At the DFT-r2SCAN level, the recoil ejection of H from the surface of H-terminated Si(100)-(2×1) (one H per dimer atom) after addition of 2.5 HF per nm² (H coordinated to 1 Si of the surface, topmost atom 0.31 Å higher, H kicked straight out along the normal, lateral cell area 1.18 nm², 0 K) (remark: this method missed its lab check on differences between elements' cohesive energies) shows an unrelaxed removal energy of neutral H (all atoms fixed) of 3.51 eV.
According to RPBE on r2SCAN geometries, the recoil ejection of H from the surface of clean Mo(110) surface after addition of 14.3 H/nm² (outward normal impulse on an outermost hydrogen atom bound to the surface via 3 molybdenum neighbors, 0.84 nm² simulation cell at 0 K) (remark: the same calculation in r2SCAN missed its lab check on differences between elements' cohesive energies) has an unrelaxed removal energy of neutral H (all atoms fixed) of 2.89 eV.
According to DFT-r2SCAN, the recoil ejection of O from the surface of rearranged form of fluorinated wurtzite ZnO(10-10), with F (oxygen at a depth of 1.73 Å from the slab's highest atom, attached through 3 O–Zn bonds, recoiling perpendicularly outward, 0 K, 1.34 nm² cell) (remark: not checked against measurements) has an unrelaxed removal energy of neutral O (all atoms fixed) of 6.69 eV.
At the RPBE on r2SCAN geometries level, the recoil ejection of Ga from the surface of rearranged form of bare β-Ga2O3(010) (kick 25° from the outward normal at a random open azimuth to the Ga atom, which has 4 Ga-O bonds to the surface and lies 0.29 Å below the highest atom, 1.37 nm² cell at 0 K) (remark: not checked against measurements) shows an unrelaxed removal energy of neutral Ga (all atoms fixed) of 9.94 eV.
At the RPBE on r2SCAN geometries level, the recoil ejection of H from the surface of monolayer of MoS2, then modified (added H: 1.4 per nm²) (kick along the outward normal to the H atom, which has 1 H-S bond to the surface and is outermost, 1.40 nm² cell at 0 K) (remark: not checked against measurements) shows an unrelaxed removal energy of neutral H (all atoms fixed) of 1.04 eV.
At the PBEsol on r2SCAN geometries level, the recoil ejection of AlBr from the surface of initially bare Al(111), then modified (added Br: 4.8 per nm²) (kick along the outward normal to the group AlBr as a whole with ligands that it shared with its neighbours, which has 7 Al-Al and 1 Br-Al bonds to the surface and whose Al lies 3.38 Å below the highest atom, 0.83 nm² cell at 0 K) (remark: the same calculation in r2SCAN missed its lab check on differences between elements' cohesive energies) shows an E_removal (neutral AlBr to infinite separation, unrelaxed) of 2.98 eV.
At the RPBE on r2SCAN geometries level, the recoil ejection of Al from the surface of pristine AlN(10-10) (Al recoil at polar 50° from the outward normal, random open azimuth, Al 0.21 Å below the topmost atom with 3 bonds to surface N atoms, 0.93 nm² slab cell, 0 K) (remark: not checked against measurements) shows an unrelaxed removal energy of neutral Al (all atoms fixed) of 10.60 eV.
At the PBEsol on r2SCAN geometries level, the recoil ejection of HfCl from the surface of monoclinic HfO2(-111), starting from the bare surface, with 2 Cl put in place of O at 0.8 per nm² (outward-normal kick to the whole HfCl group incl. shared ligands, 5 Hf-O, 1 Hf-Cl and 1 Cl-Hf bonds to the surface, Hf 1.77 Å below the highest atom, 1.31 nm² cell, 0 K) (remark: not checked against measurements) shows an E_removal (neutral HfCl to infinite separation, unrelaxed) of 21.07 eV.
At the HSE06 on r2SCAN geometries level, the recoil ejection of Br from the surface of clean Ge(100)-p(2×2) buckled-dimer surface after addition of 4.7 HBr per nm² (T = 0 K, cell area A = 1.28 nm², outward recoil ⊥ surface, outermost Br bound to 1 surface Ge) (remark: the same calculation in r2SCAN missed its lab check on differences between elements' cohesive energies) shows an unrelaxed removal energy of neutral Br (all atoms fixed) of 3.23 eV.
At the r2SCAN+rVV10 on r2SCAN geometries level, the recoil ejection of Cl from the surface of a-InGaZnO4 with OH (reconstructed) + 3.4 HCl nm⁻² (T = 0 K, cell area A = 1.16 nm², outward recoil ⊥ surface, outermost Cl bound to 1 surface Zn) (remark: not checked against measurements; a learned potential made the glass) shows an unrelaxed removal energy of neutral Cl (all atoms fixed) of 4.63 eV.
At the DFT-r2SCAN level, the recoil ejection of Si(CH3) from the surface of amorphous SiO2 grafted with 4.1 Si-CH3 per nm² (T = 0 K, supercell area 1.45 nm², outward normal recoil of the whole Si(CH3) species, with its Si atom 2.25 Å deeper than the topmost atom and 3 Si–O bonds to the surface) (remark: not checked against measurements; a learned potential made the glass) shows an E_removal (neutral Si(CH3) to infinite separation, unrelaxed) of 15.37 eV.
At the r2SCAN+rVV10 on r2SCAN geometries level, the recoil ejection of TiF from the surface of initially bare TiN(100), then modified (added F: 11.2 per nm²) (kick along the outward normal to the group TiF as a whole, which has 5 Ti-N bonds to the surface and whose Ti lies 1.76 Å below the highest atom, 0.71 nm² cell at 0 K) (remark: not checked against measurements) shows an E_removal (neutral TiF to infinite separation, unrelaxed) of 8.72 eV.
At the HSE06 on r2SCAN geometries level, the recoil ejection of AlF(OH) from the surface of a-Al2O3 with OH (reconstructed) + 0.9 HF nm⁻² (T = 0 K, supercell area 1.11 nm², outward normal recoil of the whole AlF(OH) species, with its Al atom 2.05 Å deeper than the topmost atom and 2 Al–O bonds to the surface) (remark: not checked against measurements; a learned potential made the glass) shows an E_removal (neutral AlF(OH) to infinite separation, unrelaxed) of 8.61 eV.
At the DFT-r2SCAN level, the recoil ejection of N from the surface of initially bare Cu(111), then modified (added N: 1.5 per nm²) (kick along the outward normal to the N atom, which has 3 N-Cu bonds to the surface and is outermost, 0.66 nm² cell at 0 K) (remark: this method missed its lab check on differences between elements' cohesive energies) shows an unrelaxed removal energy of neutral N (all atoms fixed) of 3.53 eV.